First-principles data

* CuBe$_2$GaS$_4$ (space group I$\bar{4}$2m), (102) facet, terminated by 2 S over CuBe$_2$GaS$_2$: r2SCAN filled surface-state level above E$_v$ 0.35 eV, lowest empty surface level below the bottom of the conduction band 0.46 eV, direction-averaged surface stress (tensile positive) 0.5 N/m
* orthorhombic inverse perovskite Sr$_3$SiO, neutral oxygen vacancy defect (VO), at the O-rich extreme: r²SCAN+rVV10 E$_{form}$ 7.13 eV
* Sr$_2$YAg$_5$S$_6$ (space group C2/m), hydrogen interstitial defect (H$_{i}$): r²SCAN with HSE06 band edges (−/+) defect level above the top of the valence band 1.52 eV, (−/+) defect level below the bottom of the conduction band 0.77 eV
* LaCuOSe (space group P4/nmm), magnesium incorporated on the copper sublattice (MgCu): r²SCAN with HSE06 band edges (remark: further charges may be stable) (−/+) defect level above the top of the valence band 2.23 eV, (−/+) defect level below the bottom of the conduction band 0.49 eV
* stannite-type Cu$_2$ZnSiTe$_4$, nitrogen incorporated on the tellurium sublattice (NTe), growth conditions giving the lowest defect formation energy: r²SCAN+rVV10 with HSE06 band edges defect formation energy ΔH$_D$,q (q = 0, E$_F$ = E$_V$) 3.56 eV, defect formation energy ΔH$_D$,q (q = -1, E$_F$ = E$_V$) 3.60 eV
* B3 AlAs, carbon incorporated on the arsenic sublattice next to an aluminum vacancy defect (CAs–VAl): r2SCAN (remark: C_As–v_Al(0) can rearrange into a lower defect; C_As–v_Al can rearrange into a lower defect) (−/0) defect level above the top of the valence band 0.14 eV
* InS (space group I4/mmm), indium vacancy defect (VIn), growth conditions giving the lowest defect formation energy: r²SCAN with HSE06 band edges defect formation energy with E$_F$ halfway between the VBM and CBM 1.86 eV
* Nb$_4$V$_2$Si$_5$ (space group Ibam), (010) facet, terminated by Si over NbSi and, on the other side, terminated by NbSi over Nb: r2SCAN average surface energy 2.17 J/m2, mean direction-averaged surface stress (tensile positive) 4.7 N/m
* MgHgCd$_2$Se$_4$ (space group I$\bar{4}$2m), indium incorporated on the cadmium sublattice (InCd), growth conditions giving the lowest defect formation energy: r²SCAN+rVV10 with HSE06 band edges defect formation energy ΔH$_D$,q (q = +1, E$_F$ = E$_V$) -1.14 eV, defect formation energy ΔH$_D$,q (q = 0, E$_F$ = E$_V$) 0.45 eV
* CrNiSi (space group Pnma), dilute Bi solute: r2SCAN (remark: it replaces Si) ΔH$_{sol}$ at saturation 2.15 eV, volume difference relative to the pure host 16.8 Å³ per solute atom
* Ba$_2$BiInSe$_5$ (space group Cmc2$_1$), potassium incorporated on the barium sublattice (KBa), 4a position with (x, y, z) = (0, 0.13, 0.37): HSE06 (−/+) defect level above the top of the valence band 0.20 eV, (−/+) defect level below the bottom of the conduction band 1.58 eV
* YAg (space group Pm-3m), (100) surface, ending in half a plane of Ag over Y: r2SCAN WF 3.77 eV
* double perovskite Sr$_2$TmSbO$_6$, (10$\bar{1}$) facet, terminated by O over O and O: r2SCAN O surface-atom displacement along the outward normal, referenced to the slab center -0.36 Å
* AsTe (space group Fm$\bar{3}$m), neutral arsenic vacancy defect (VAs), at the As-rich extreme: r²SCAN+rVV10 E$_{form}$ -0.31 eV
* ZnAlSbTe (space group R3m), Te vacancy: HSE06 (remark: further charges may be stable) (0/2+) defect level above the top of the valence band 0.63 eV, (0/2+) defect level below the bottom of the conduction band 1.42 eV, (2−/0) defect level above the top of the valence band 1.42 eV, (2−/0) defect level below the bottom of the conduction band 0.63 eV
* schafarzikite-type NiSb$_2$O$_4$, (100) facet, terminated by SbO$_2$ (out of Sb$_2$O$_2$) over Sb (out of Sb$_2$O$_2$) and O, from the bulk band edges: r²SCAN+U electron affinity χ 4.37 eV